Calculated properties

Task: estimate the ωB97M-V/SMD//B3LYP-D4 result for the first transition state in the aqueous cleavage of the Ge-F bond of [GeF5-F]²⁻ by water (helped by HF) (3 further explicit waters, etchant at 1 mol/L, dissociative path; at this point: Ge-F breaks and H transfer) (remark: continuum solvation is poor at so high a charge).
Answer: Ge-F Wiberg bond order (bond to the leaving group) 0.03, intrinsic atomic orbital charge on the central Ge 1.96 e and intrinsic atomic orbital charge on the leaving F -0.59 e

Task: estimate the ωB97M-V/SMD//B3LYP-D4 result for the first transition state in the aqueous cleavage of the Ge-F bond of [GeF4-F]⁻ by acid hydrolysis with H3O⁺ (3 further explicit waters, etchant at 1 mol/L, associative path; at this point: Ge-O forms) (remark: a structure keeps a stray imaginary mode).
Answer: Ge-F Wiberg bond order (bond to the leaving group) 0.62, intrinsic atomic orbital charge on the central Ge 1.96 e, intrinsic atomic orbital charge on the leaving F -0.58 e and Ge-O Wiberg bond order (forming bond) 0.03